Computed values

[r2SCAN+rVV10 shifted to the HSE06 gap] C₈H₁₁Cl₂NPtSe [P-1]: refractive index at 589 nm (at 34° from a) = 1.80, refractive index at 589 nm (at 47° from c) = 1.96, refractive index at 589 nm (at 35° from b) = 2.02
[r2SCAN+rVV10 shifted to the HSE06 gap] C₁₆H₁₆F₃NO₄ [P-1]: refractive index at 589 nm (perpendicular to the bc plane) = 1.57, refractive index at 589 nm (nearly perpendicular to the ac plane) = 1.76, refractive index at 589 nm (at 3° from c) = 1.85
[r2SCAN shifted to the HSE06 gap] Cu2HgGeTeS3 [Cm]: refractive index at 589 nm (along b) = 3.14, refractive index at 589 nm (along a) = 3.43, refractive index at 589 nm (perpendicular to the ab plane) = 3.62
[r2SCAN shifted to the HSE06 gap] BaHfV₂O₈ [P-3m1]: refractive index at 589 nm (across c) = 1.95, refractive index at 589 nm (along c) = 2.01
[r2SCAN+rVV10 shifted to the HSE06 gap] TlS₃Br [P-1]: refractive index at 589 nm (at 34° from b) = 2.31, refractive index at 589 nm (at 30° from c) = 2.34, refractive index at 589 nm (along a) = 2.73
[r2SCAN shifted to the HSE06 gap] Ac₂MgZrO₆ [P2₁/c]: refractive index at 589 nm (at 23° from c) = 2.04, refractive index at 589 nm (along b) = 2.04, refractive index at 589 nm (at 12° from a) = 2.06
[r2SCAN shifted to the HSE06 gap] CdCN₂ [R-3m]: refractive index at 589 nm (across c) = 1.80, refractive index at 589 nm (along c) = 2.53
[r2SCAN shifted to the HSE06 gap] K₃Y₂ScO₆ [C2/m]: refractive index at 589 nm (perpendicular to the ab plane) = 1.79, refractive index at 589 nm (along a) = 1.87, refractive index at 589 nm (along b) = 1.87
[r2SCAN+rVV10 shifted to the HSE06 gap] C₈H₇KO₂Se [P2₁/c]: refractive index at 589 nm (along b) = 1.83, refractive index at 589 nm (at 25° from c) = 1.84, refractive index at 589 nm (at 36° from a) = 1.95
[r2SCAN shifted to the HSE06 gap] Eu(HF2)2 [Fddd]: refractive index at 589 nm (along a) = 1.48, refractive index at 589 nm (along b) = 1.47, refractive index at 589 nm (along c) = 1.44
[r2SCAN shifted to the HSE06 gap] Li₂PbGeSe₄ [Cm]: refractive index at 589 nm (at 53° from c) = 2.95, refractive index at 589 nm (at 14° from a) = 3.00, refractive index at 589 nm (along b) = 3.11
[r2SCAN+rVV10 shifted to the HSE06 gap] Cs₂TeSe₄ [C2/m]: refractive index at 589 nm (at 38° from a) = 2.82, refractive index at 589 nm (along b) = 3.67, refractive index at 589 nm (at 12° from c) = 3.66